First-principles data

Cr2CAs (space group P63/mmc) / r2SCAN+SOC / m_L(Cr) with spins along the c direction -0.019 Bohr magnetons / m_L(As) with spins along the c direction 0.007 Bohr magnetons / orbital moment per Cr atom (M ∥ a) -0.008 Bohr magnetons
GaFe3Zr2 (space group P63/mmc) / r2SCAN+SOC / m_L(Zr) with spins along the c direction -0.019 Bohr magnetons / m_L(Fe) with spins along the c direction 0.051 Bohr magnetons / orbital moment per Fe atom (M ∥ a) 0.046 Bohr magnetons
Fe2ZrSc (space group P4/mmm) / r2SCAN+SOC / m_L(Sc) with spins along the c direction -0.002 Bohr magnetons / m_L(Zr) with spins along the c direction -0.023 Bohr magnetons / m_L(Fe) with spins along the c direction 0.058 Bohr magnetons / orbital moment per Sc atom (M ∥ a) -0.002 Bohr magnetons / orbital moment per Zr atom (M ∥ a) -0.019 Bohr magnetons
RhNi2Ba (space group R3m) / r2SCAN+SOC / m_L(Rh) with spins along the c direction 0.026 Bohr magnetons / orbital moment per Rh atom (M ∥ a) 0.057 Bohr magnetons
PtFe2 (space group I41/amd) / r2SCAN+SOC / m_L(Pt) with spins along the c direction 0.088 Bohr magnetons / orbital moment per Pt atom (M ∥ a) 0.086 Bohr magnetons
AuCuMn (space group I4mm) / r2SCAN+SOC / m_L(Mn) with spins along the c direction 0.010 Bohr magnetons / orbital moment per Mn atom (M ∥ a) -0.003 Bohr magnetons
MnCoB2 (space group Pmn21) / r2SCAN+SOC / μ_orb of Mn (spins ∥ b) 0.019 Bohr magnetons / μ_orb of Co (spins ∥ b) 0.016 Bohr magnetons / m_L(Mn) with spins along the c direction 0.011 Bohr magnetons
C24H18Cl4Mn2N12 (space group P-1) / r2SCAN+SOC / Mn orbital moment for magnetization along [−0.35 1 −0.95] 0.003 Bohr magnetons / Mn orbital moment for magnetization along [1 0.68 0.07] 0.002 Bohr magnetons